At the r2SCAN+D3(BJ) level, the GaAl₄N₂P₃(100) surface in I4̄m2 (7.2 Å slab) shows an ionization potential (IP) of 4.79 eV.
According to MACE-MPA-0 (machine-learned potential), MgGaAs in C2 (remark: doubtful; without LO-TO splitting) has a highest-frequency Γ mode without LO–TO splitting of 268 cm-1.
According to r2SCAN+rVV10, a sheet of Bi2SSe2 in R3m (2 layers) (remark: doubtful) has an electron affinity of 5.58 eV.
At the HSE06+D3(BJ) level, a neutral gallium monovacancy (VGa) (site 1 of 4) in ordered Ga₀.₅Al₀.₅Se₀.₈₇₅S₀.₁₂₅ in P3m1 (48-site supercell) (remark: doubtful) shows a total magnetization of the cell of 0.500 μ_B and a largest atomic spin magnetic moment of 0.044 μ_B.